Calculations on one impact of a neutral 25 eV Ar atom on Si(100)-(2×1), with one Br on each dimer atom (incident along the normal, aimed at a point 0.1 Å from the highest atom, which is Br, on a line that passes 0.10 Å from Br 2.1 Å above the top and 0.70 Å from Si at the top, slab at 0 K, depths below the host's highest atom, negative above it) with r2SCAN molecular dynamics (remark: one trajectory, not a mean) yield a nearest-neighbor distance d<sub>NN</sub> of the projectile at 48.8 fs of 3.45 angstrom.

With r2SCAN+rVV10, we obtain for the band of the bend of OH bonded to Si (mixed with the Si-O stretch of OH bonded to Si; the higher in wavenumber of 2 such; one mode per cell) at the reacting site before the step O-H* + O-HfCl3* → (O)2HfCl2* + HCl (earlier: HfCl4 binds at O-H and loses Cl as HCl) on SiO<sub>2</sub> (amorphous, surface OH: 4.1 nm⁻²) (lateral cell size 1.5 nm²) (remark: one small patch, and a learned potential made the glass) a contribution of the assigned motion to the band of 56 %.

Calculations on the reaction RhCp(CO)* → Rh(Cp)* + CO* on Rh(211) with rev-vdW-DF2 yield a breaking Rh-C bond distance at the TS of 2.70 angstrom, a magnitude of the TS imaginary frequency with the slab atoms held fixed of 220 cm-1, a net Bader charge of the adsorbate at the transition state of -0.26 e and a zero-point energy contribution to the forward activation barrier of -0.03 eV.

With HSE06, we obtain for interstitial Ti in monoclinic HfO2 (space group P21/c) (charge +1, spin 1/2, about Ci symmetry, nucleus: O with 1 Ti at 2.05 Å and 3 Hf at 2.08 to 2.19 Å, 2.05 Å from the atom with the most spin, mean of 2 alike) a principal component of A(¹⁷O) with the smallest absolute value of -2.34 MHz, a ¹⁷O HFC principal value A<sub>ii</sub> (second largest in magnitude) of 2.70 MHz, a largest-magnitude principal value of the ¹⁷O hyperfine tensor of 4.05 MHz and a core correction A<sub>1c</sub> to the ¹⁷O Fermi-contact hyperfine coupling of 0.37 MHz.

With r2SCAN, we obtain for an In atom (bonded to 6 O; 3.86 Å from the defect) at an O vacancy holding two H (charge 0; as two H on metals; the missing O was bonded to 2 Ga and 1 Zn; nearest metals Ga at 1.7 Å, Ga at 1.9 Å, Zn at 2.0 Å, Zn at 3.8 Å and In at 3.9 Å) in amorphous InGaZnO<sub>4</sub> (remark: not checked against measurements; a learned potential made the glass; with the core hole its sign may differ) a ΔE<sub>B</sub>(In 1s, initial state) with respect to the pristine-film In average of -0.17 eV and an initial-state indium 1s core-electron binding energy minus that of the same atom without the defect of 0.01 eV.

Calculations on the bcc Mo(001) / fcc Rh(001) junction (stacking from bottom to top, 10:13 coincidence cell, strain ≤ 1.4%, close-packed rows rotated by 15° from one crystal to the next) with LAK + Landauer transport (remark: the same calculation in r2SCAN missed its lab check; an idealized interface) yield a RA product of 1.42 fΩ m², a mean electron reflectivity seen from the lower Mo of 60.0 %, an electron reflection coefficient R (mean), top Rh side incidence of 79.1 % and a Landauer conductance per unit cross-sectional area of 0.4903 ×10¹⁵ S/m².

With r2SCAN on HSE06 geometries, we obtain for a gallium monovacancy (V<sub>Ga</sub>) in gallium(III) nitride (charge -2, spin 1/2, about Cs symmetry, nucleus: Ga with 4 N at 1.94 to 1.96 Å, 4.74 Å from the atom with the most spin, mean of 2 alike) (remark: the isotropic part lacks core polarization; in a test radical the isotropic part was over 25% off the all-electron value) an A<sub>iso</sub>(⁶⁹Ga) of 3.33 MHz and a Ga-69 dipolar hyperfine constant A<sub>dip</sub> (A∥ = A<sub>iso</sub> + 2A_dip) of 2.04 MHz.

With PBE0-D3(BJ)//ωB97X-D3(BJ), we obtain for the gas-phase dissociative ionization e⁻ + HONO → NO2 + H⁺ + 2 e⁻ (parent molecule: nitrous acid) a minimum energy thermochemically required for the reaction at 0 K of 16.67 eV.

With ωB97X-D3(BJ), we obtain for the transition state of the gas-phase reaction Mo(cyclo[CH2CHCHCHCHCHCH])(CO)2 + Si(OH)(NH2)3 → MoH(cyclo[CH2CHCHCHCHCHCH])(OSi(NH2)3)(CO)2 (singlet path; second reactant: a molecular model of a silanol on nitride; surface modeled: silicon nitride) a breaking H–O bond length of 1.47 angstrom, a H–O Mayer BO (bond being broken) of 0.19, a length of the forming Mo–H bond of 1.68 angstrom, a BO_Mayer(Mo–H) of the forming bond of 0.59, a length of the forming Mo–O bond of 2.17 angstrom and a BO_Mayer(Mo–O) of the forming bond of 0.42.

With r2SCAN, we obtain for Ni on Al's site paired with one Al vacancy in Ni2Al3 (space group P-3m1) (remark: this method missed its lab check on diffusion in compounds; its lowest form is Ni vacancy plus 2 × Ni on Al's site) an E<sub>f</sub>,eff (300 °C, stoichiometric composition) of 5.39 eV.

Calculations on a nitrogen monovacancy (V<sub>N</sub>) in disilicon dinitride oxide (space group Cmc2<sub>1</sub>) (N↑ − N↓ equivalent to 0 μB at q = +3 and 1 μB at q = +2) with HISS (remark: the same atoms are lower as another defect; one charge is never the lowest (negative U)) yield a configuration-coordinate difference ΔQ between the q = +3 and q = +2 equilibrium geometries of 5.77 amu^½ Å and a largest atomic displacement between the +3 and +2 charge states of 0.81 angstrom.

With LDA on r2SCAN+rVV10 geometries, we obtain for Al in place of Hf paired with a vacancy of O at the 180° domain wall on (010) in polar orthorhombic (Pca21) Hf0.5Zr0.5O2 (with the tetragonal pattern kept and the polar layers in register, cations ordered in planes that alternate along c, charge +1, defect at (0, 0, 0) and (0.25, -0.25, -0.25) of the non-polar parent's cell, 3-fold O site, one defect per 53 Å² of wall, wall moving with oxygen staying in its cation tetrahedron) (remark: not checked against measurements; the wall slides freely from some places; uncorrected for its images' field, which can attract the wall) a maximum cumulative energy rise as the domain wall passes the defect, easier direction of 0.344 eV and a maximum cumulative energy rise as the domain wall passes the defect, harder direction of 0.419 eV.

With r2SCAN+rVV10, we obtain for O2 on S's site in free-standing monolayer 2H-MoS2 a thermodynamically stable charge state with the Fermi level at mid-gap of 0.00 e.

Calculations on an antiparallel bilayer of H-WTe2 on H-MoTe2 sliding from AbA BaB to AbA CbC stacking (site order bottom to top, uppercase = anion, coherently strained layers) with optB86b-vdW (remark: not checked against measurements; sensitive to the choice of valence shells) yield an interlayer binding energy per unit area in the AbA BaB configuration of 26.03 meV/Å^2, an interlayer sliding barrier starting from the AbA BaB configuration of 48.11 meV per unit cell, an interlayer sliding barrier per unit area starting from the AbA BaB configuration of 4.477 meV/Å^2, an energy barrier E<sub>b</sub> for sliding away from the AbA CbC registry of 2.58 meV per unit cell and an interlayer τ<sub>max</sub> (sliding from AbA BaB) of 825 MPa.

With PBEsol on HSE06 geometries, we obtain for germanium on the zirconium site (Ge<sub>Zr</sub>) in m-zirconium dioxide (spin-1/2 center with charge -1 and roughly C1 symmetry) (remark: this charge is never the stable one) a sum of Ge atomic spin populations of 0.43 electrons, a sum of O atomic spin populations of 0.49 electrons and a sum of Zr atomic spin populations of 0.08 electrons.

With PBEsol, we obtain for S on the Al site at the coincidence interface between NiAl(110) and O-terminated α-quartz SiO<sub>2</sub>(0001) (A = 1.74 nm² per solute, coincidence lattice of 15:8 surface meshes, azimuthal rotation 30°, SiO<sub>2</sub> strained by 2.9% and 0.8%) (remark: the same calculation in r2SCAN missed its lab check; an idealized interface, with no sites tried inside the SiO2; the partner has distorted; a lower, rearranged form isn't counted; the conductor would break within itself first; the fracture surfaces are metastable; the bare oxygen-rich face may have a lower form) a solute-induced change in the work of separation per solute atom in the Rice-Wang model, solute on the NiAl side after fracture (negative = embrittling) of -2.38 eV.